{"compound": "antipolar orthorhombic (Pbca) Hf0.5Zr0.5O2 with Se on 3.12% of the anion sites", "system": "fully relaxed Hf16Zr16O62Se2 supercell, one special quasi-random structure", "method": "r2SCAN+rVV10", "remark": "not checked against measurements", "energy relative to the polar Pca21 phase [meV per formula unit]": -19.1}
{"compound": "scandium and tungsten co-doped o-ZrO2 (Pbcn), dopant contents 12.5% Sc and 6.25% W of cation sites", "system": "fully relaxed Zr26Sc4W2O64 supercell, one special quasi-random structure", "method": "HSE06 on r2SCAN+rVV10 geometries", "remark": "not checked against measurements", "energy relative to the polar Pca21 phase [meV per formula unit]": 3.7}